Computed values

- rhombohedral P2Se3 (R-3m): PET-OMat-S+D3(BJ) (machine-learned potential) formation energy 0.03 eV per atom
- cubic lead magnesium molybdenum oxide Pb2MgMoO6 (Fm-3m): PBE formation energy -1.77 eV per atom
- rocksalt AgCl, P21/m symmetry prior to optimization: SevenNet-l3i5 (machine-learned potential) formation energy -0.46 eV per atom [measured: formation enthalpy -127 kJ/mol (298.15 K)]
- tetragonal scandium gallium nitride Sc3Ga2N5 (I4/mmm): PET-MAD-S 1.6 (machine-learned potential) formation energy -1.36 eV per atom
- cubic strontium tin titanium oxide SrSnTi2O6 (Fm-3m): SevenNet-0 (machine-learned potential) formation energy -2.70 eV per atom
- tetragonal ZrSi4Ge5 (I-4m2): PBEsol formation energy 0.15 eV per atom
- hexagonal magnesium copper oxide MgCuO2 (P-6m2): AM05 formation energy -1.54 eV per atom
- rhombohedral Mg2AsCl (R3m): PW91 formation energy -0.88 eV per atom
- rhombohedral TaZrCSi (R3m): revPBE (remark: doubtful: it includes the strain energy of another functional's geometry) formation energy -0.57 eV per atom
- cubic strontium magnesium bismuth oxide Sr2MgBiO6 (Fm-3m): PBE formation energy -1.92 eV per atom
- tetragonal intermetallic CoNiRhAl (I-4m2): PBEsol formation energy -0.35 eV per atom
- ZrVN2 (P4/mmm): r²SCAN (remark: doubtful) formation energy -1.53 eV per atom
- Y3Sc2InN6 (Cm): PBE (remark: doubtful: it includes the strain energy of another functional's geometry) formation energy -1.39 eV per atom
- triclinic NbVO2F3 (P-1): PBE+U formation energy -3.08 eV per atom
- monoclinic yttrium indium nitride YInN2 (C2/m), chemically ordered, C2/m: PBE (remark: doubtful: it includes the strain energy of another functional's geometry) formation energy -0.68 eV per atom
- Ba2FeNbO6 (Amm2): PBEsol (remark: doubtful: it includes the strain energy of another functional's geometry) formation energy -2.60 eV per atom
- tetragonal Ir4SiGe3 (I4mm): PBE formation energy -0.14 eV per atom
- LuFe10Si2 (Immm): PBE formation energy -0.26 eV per atom
- tetragonal intermetallic Y2MnCoPb2 (P-4m2): PBEsol formation energy -0.19 eV per atom
- orthorhombic SnGeS2 (Pmn21): PET-MAD-S 1.6 (machine-learned potential) (remark: doubtful: it includes the strain energy of another functional's geometry) formation energy -0.37 eV per atom
- orthorhombic WGeSi (Cmcm): LDA formation energy -0.21 eV per atom
- hexagonal Ag3Ca3AsP2 (P-62c): r²SCAN formation energy -0.88 eV per atom
- rhombohedral ZrCaO2F2 (R3m): SevenNet-0 (machine-learned potential) formation energy -3.49 eV per atom
- monoclinic strontium bismuth niobium oxide Sr4BiNbO8 (C2/m): PBEsol (remark: doubtful: it includes the strain energy of another functional's geometry) formation energy -2.52 eV per atom